{"compound": "Hf4Rh5Ir", "space_group": "C2/m", "method": "DFT-r2SCAN", "hafnium 5d occupation number per atom": 2.8, "Hf 5d-band center vs. EF (occupied states) [eV]": -3.29, "rhodium 4d occupation number per atom": 8.3, "Rh 4d-band center vs. EF (occupied states) [eV]": -2.99, "iridium 5d occupation number per atom": 8.0, "Ir 5d-band center vs. EF (occupied states) [eV]": -3.18}
{"compound": "ordered Cs1.5K0.5CdSn", "space_group": "Pm", "method": "DFT-r2SCAN", "cesium 5p occupation number per atom": 6.0, "mean energy of the filled cesium 5p states measured from the valence band edge [eV]": -10.05, "potassium 3p occupation number per atom": 6.0, "mean energy of the filled potassium 3p states measured from the valence band edge [eV]": -15.54, "cadmium 4d occupation number per atom": 10, "mean energy of the filled cadmium 4d states measured from the valence band edge [eV]": -8.78}
{"compound": "C6H5AgN2S", "space_group": "P212121", "method": "r2SCAN+rVV10", "silver 4d occupation number per atom": 9.8, "mean energy of the filled silver 4d states measured from the valence band edge [eV]": -2.53, "carbon 2p occupation number per atom": 2.7, "mean energy of the filled carbon 2p states measured from the valence band edge [eV]": -5.73, "nitrogen 2p occupation number per atom": 3.7, "mean energy of the filled nitrogen 2p states measured from the valence band edge [eV]": -4.69}
{"compound": "Br8 Mn2 Pt1", "space_group": "C2/m", "method": "r2SCAN+U+rVV10", "manganese 3d occupation number per atom": 5.2, "mean energy of the filled manganese 3d states measured from the valence band edge [eV]": -3.10, "platinum 5d occupation number per atom": 8.3, "mean energy of the filled platinum 5d states measured from the valence band edge [eV]": -3.54, "bromine 4p occupation number per atom": 5.4, "mean energy of the filled bromine 4p states measured from the valence band edge [eV]": -1.92}
{"compound": "C20H20Cl2CoN4O10", "space_group": "P-1", "method": "r2SCAN+rVV10", "carbon 2p occupation number per atom": 2.6, "mean energy of the filled carbon 2p states measured from the valence band edge [eV]": -5.58, "oxygen 2p occupation number per atom": 4.7, "mean energy of the filled oxygen 2p states measured from the valence band edge [eV]": -4.80, "chlorine 3p occupation number per atom": 1.4, "mean energy of the filled chlorine 3p states measured from the valence band edge [eV]": -9.28}
{"compound": "Bi1 Na2 Pu1 S4", "space_group": "P2/m", "method": "DFT-r2SCAN", "sulfur 3p occupation number per atom": 4.8, "mean energy of the filled sulfur 3p states measured from the valence band edge [eV]": -2.74}
{"compound": "Hf2 N2 O1", "space_group": "P1", "method": "DFT-r2SCAN", "hafnium 5d occupation number per atom": 1.9, "mean energy of the filled hafnium 5d states measured from the valence band edge [eV]": -3.44, "oxygen 2p occupation number per atom": 4.9, "mean energy of the filled oxygen 2p states measured from the valence band edge [eV]": -4.24, "nitrogen 2p occupation number per atom": 4.2, "mean energy of the filled nitrogen 2p states measured from the valence band edge [eV]": -2.27}
{"compound": "Sr4PtIn", "space_group": "C2/c", "method": "DFT-r2SCAN", "platinum 5d occupation number per atom": 9.6, "Pt 5d-band center vs. EF (occupied states) [eV]": -3.05, "indium 5s occupation number per atom": 1.7, "In 5s-band center vs. EF (occupied states) [eV]": -5.18, "indium 5p occupation number per atom": 3.5, "In 5p-band center vs. EF (occupied states) [eV]": -1.01}
{"compound": "Au1 Co1 Nb1 Zn1", "space_group": "P4mm", "method": "DFT-r2SCAN", "niobium 4d occupation number per atom": 4.4, "Nb 4d-band center vs. EF (occupied states) [eV]": -2.29, "cobalt 3d occupation number per atom": 7.8, "Co 3d-band center vs. EF (occupied states) [eV]": -2.37, "gold 5d occupation number per atom": 9.7, "Au 5d-band center vs. EF (occupied states) [eV]": -5.09}
{"compound": "Ba1 Ni1 Rh1 Sr1", "space_group": "R3m", "method": "r2SCAN+rVV10", "barium 5p occupation number per atom": 6.0, "Ba 5p-band center vs. EF (occupied states) [eV]": -13.65, "nickel 3d occupation number per atom": 9.0, "Ni 3d-band center vs. EF (occupied states) [eV]": -1.39, "rhodium 4d occupation number per atom": 8.8, "Rh 4d-band center vs. EF (occupied states) [eV]": -2.00}
{"compound": "Np2 O9 Pb1 Rb3", "space_group": "P-3m1", "method": "r2SCAN+U", "neptunium 6d occupation number per atom": 1.7, "mean energy of the filled neptunium 6d states measured from the valence band edge [eV]": -3.75, "neptunium 5f occupation number per atom": 3.6, "mean energy of the filled neptunium 5f states measured from the valence band edge [eV]": -2.23, "oxygen 2p occupation number per atom": 4.7, "mean energy of the filled oxygen 2p states measured from the valence band edge [eV]": -2.69}
{"compound": "Ce1 Cl8 Rb1 Sn2", "space_group": "C2/m", "method": "r2SCAN+U", "rubidium 4p occupation number per atom": 6.0, "mean energy of the filled rubidium 4p states measured from the valence band edge [eV]": -9.97, "cerium 5d occupation number per atom": 1.5, "cerium 4f occupation number per atom": 1.2, "mean energy of the filled cerium 4f states measured from the valence band edge [eV]": -0.14, "tin 5s occupation number per atom": 1.9}
{"compound": "As1 Au5 Pd6", "space_group": "Immm", "method": "DFT-r2SCAN", "palladium 4d occupation number per atom": 9.3, "Pd 4d-band center vs. EF (occupied states) [eV]": -2.64, "gold 5d occupation number per atom": 9.7, "Au 5d-band center vs. EF (occupied states) [eV]": -3.98, "arsenic 4s occupation number per atom": 1.6, "As 4s-band center vs. EF (occupied states) [eV]": -12.15}
{"compound": "Ag4Au3Sn2", "space_group": "C2/m", "method": "DFT-r2SCAN", "silver 4d occupation number per atom": 9.8, "Ag 4d-band center vs. EF (occupied states) [eV]": -4.99, "gold 5d occupation number per atom": 9.7, "Au 5d-band center vs. EF (occupied states) [eV]": -4.73, "tin 5s occupation number per atom": 1.7, "Sn 5s-band center vs. EF (occupied states) [eV]": -7.43}
{"compound": "Pd2 Pt4 Sn1", "space_group": "P1", "method": "DFT-r2SCAN", "palladium 4d occupation number per atom": 9.3, "Pd 4d-band center vs. EF (occupied states) [eV]": -2.68, "platinum 5d occupation number per atom": 9.0, "Pt 5d-band center vs. EF (occupied states) [eV]": -3.09, "tin 5s occupation number per atom": 1.3, "Sn 5s-band center vs. EF (occupied states) [eV]": -8.63}
{"compound": "NiRh4Ga3", "space_group": "R-3m", "method": "DFT-r2SCAN", "nickel 3d occupation number per atom": 8.7, "Ni 3d-band center vs. EF (occupied states) [eV]": -2.11, "rhodium 4d occupation number per atom": 8.4, "Rh 4d-band center vs. EF (occupied states) [eV]": -2.84, "gallium 4s occupation number per atom": 1.0, "Ga 4s-band center vs. EF (occupied states) [eV]": -7.78}
{"compound": "LiThPt2Ga2", "space_group": "P-3m1", "method": "DFT-r2SCAN", "thorium 6d occupation number per atom": 2.6, "Th 6d-band center vs. EF (occupied states) [eV]": -2.90, "thorium 5f occupation number per atom": 0.5, "Th 5f-band center vs. EF (occupied states) [eV]": -2.13, "platinum 5d occupation number per atom": 8.9, "Pt 5d-band center vs. EF (occupied states) [eV]": -3.84}
{"compound": "Ag1 Cu2 Ge1 S4", "space_group": "I-42m", "method": "DFT-r2SCAN", "silver 4d occupation number per atom": 9.8, "Ag 4d-band center vs. EF (occupied states) [eV]": -3.54, "copper 3d occupation number per atom": 9.6, "Cu 3d-band center vs. EF (occupied states) [eV]": -2.05, "germanium 4s occupation number per atom": 1.2, "Ge 4s-band center vs. EF (occupied states) [eV]": -10.50}
{"compound": "Al1 As2 Cs1 Zn1", "space_group": "Cmme", "method": "r2SCAN+rVV10", "cesium 5p occupation number per atom": 6.0, "mean energy of the filled cesium 5p states measured from the valence band edge [eV]": -8.85, "zinc 3d occupation number per atom": 10, "mean energy of the filled zinc 3d states measured from the valence band edge [eV]": -7.10, "aluminum 3p occupation number per atom": 1.9, "arsenic 4s occupation number per atom": 1.7}
{"compound": "Ag3 Cl2 Te2", "space_group": "C2/m", "method": "r2SCAN+rVV10", "silver 4d occupation number per atom": 9.8, "Ag 4d-band center vs. EF (occupied states) [eV]": -3.68, "tellurium 5s occupation number per atom": 1.9, "Te 5s-band center vs. EF (occupied states) [eV]": -11.48, "tellurium 5p occupation number per atom": 4.3, "Te 5p-band center vs. EF (occupied states) [eV]": -3.05}
{"compound": "Ca1 Cl8 Ga2 Hg1", "space_group": "R-3", "method": "r2SCAN+rVV10", "mercury 5d occupation number per atom": 10, "mean energy of the filled mercury 5d states measured from the valence band edge [eV]": -3.87, "gallium 4s occupation number per atom": 0.8, "mean energy of the filled gallium 4s states measured from the valence band edge [eV]": -9.82, "gallium 4p occupation number per atom": 1.5, "chlorine 3p occupation number per atom": 5.5}
{"compound": "La2NiIr3", "space_group": "R-3m", "method": "DFT-r2SCAN", "lanthanum 5d occupation number per atom": 2.3, "La 5d-band center vs. EF (occupied states) [eV]": -3.13, "lanthanum 4f occupation number per atom": 0.3, "La 4f-band center vs. EF (occupied states) [eV]": -2.11, "nickel 3d occupation number per atom": 8.8, "Ni 3d-band center vs. EF (occupied states) [eV]": -1.83}
{"compound": "Fe1 Ir4 Zn2 Zr1", "space_group": "P4/mmm", "method": "DFT-r2SCAN", "zirconium 4d occupation number per atom": 3.2, "Zr 4d-band center vs. EF (occupied states) [eV]": -3.33, "iron 3d occupation number per atom": 6.4, "Fe 3d-band center vs. EF (occupied states) [eV]": -3.81, "iridium 5d occupation number per atom": 8.2, "Ir 5d-band center vs. EF (occupied states) [eV]": -2.85}
{"compound": "Au5 Ir2 La4", "space_group": "P2/m", "method": "DFT-r2SCAN", "gold 5d occupation number per atom": 9.6, "Au 5d-band center vs. EF (occupied states) [eV]": -4.75}
{"compound": "Rb2MnSnSe4", "space_group": "Fddd", "method": "r2SCAN+rVV10", "rubidium 4p occupation number per atom": 6.0, "mean energy of the filled rubidium 4p states measured from the valence band edge [eV]": -10.79, "manganese 3d occupation number per atom": 5.3, "mean energy of the filled manganese 3d states measured from the valence band edge [eV]": -2.43, "tin 5s occupation number per atom": 1.2, "mean energy of the filled tin 5s states measured from the valence band edge [eV]": -8.03}
{"compound": "MgSnBi2", "space_group": "I-42d", "method": "r2SCAN+rVV10", "tin 5s occupation number per atom": 1.4, "Sn 5s-band center vs. EF (occupied states) [eV]": -7.47, "tin 5p occupation number per atom": 2.4, "bismuth 6s occupation number per atom": 1.8, "Bi 6s-band center vs. EF (occupied states) [eV]": -10.92, "bismuth 6p occupation number per atom": 3.9}
{"compound": "Ga2 Hf1 Ta2", "space_group": "P4/mbm", "method": "DFT-r2SCAN", "hafnium 5d occupation number per atom": 3.0, "Hf 5d-band center vs. EF (occupied states) [eV]": -1.71, "tantalum 5d occupation number per atom": 4.1, "Ta 5d-band center vs. EF (occupied states) [eV]": -1.84, "gallium 4s occupation number per atom": 1.0, "Ga 4s-band center vs. EF (occupied states) [eV]": -7.22}
{"compound": "Ba2 Bi3 Ca2", "space_group": "C2/m", "method": "r2SCAN+rVV10", "barium 5p occupation number per atom": 6.0, "mean energy of the filled barium 5p states measured from the valence band edge [eV]": -13.65, "bismuth 6s occupation number per atom": 1.8, "mean energy of the filled bismuth 6s states measured from the valence band edge [eV]": -9.80, "bismuth 6p occupation number per atom": 4.8, "mean energy of the filled bismuth 6p states measured from the valence band edge [eV]": -1.24}
{"compound": "Ca1 Ga1 In2 Sn1", "space_group": "Cmcm", "method": "DFT-r2SCAN", "indium 5s occupation number per atom": 1.2, "In 5s-band center vs. EF (occupied states) [eV]": -5.26, "indium 5p occupation number per atom": 2.1, "In 5p-band center vs. EF (occupied states) [eV]": -3.23, "gallium 4s occupation number per atom": 1.6, "Ga 4s-band center vs. EF (occupied states) [eV]": -5.09}
{"compound": "B6 Ir9 La2", "space_group": "P6/mmm", "method": "DFT-r2SCAN", "boron 2p occupation number per atom": 2.5, "B 2p-band center vs. EF (occupied states) [eV]": -5.05}
{"compound": "Cu1 In5 Sr1", "space_group": "P4/mmm", "method": "DFT-r2SCAN", "copper 3d occupation number per atom": 9.7, "Cu 3d-band center vs. EF (occupied states) [eV]": -3.43, "indium 5s occupation number per atom": 1.3, "In 5s-band center vs. EF (occupied states) [eV]": -5.22, "indium 5p occupation number per atom": 2.1, "In 5p-band center vs. EF (occupied states) [eV]": -2.89}
{"compound": "Ga1 P1 Pt5", "space_group": "P4/mmm", "method": "DFT-r2SCAN", "platinum 5d occupation number per atom": 8.9, "Pt 5d-band center vs. EF (occupied states) [eV]": -3.84, "gallium 4s occupation number per atom": 1.2, "Ga 4s-band center vs. EF (occupied states) [eV]": -7.55, "gallium 4p occupation number per atom": 2.2, "Ga 4p-band center vs. EF (occupied states) [eV]": -5.16}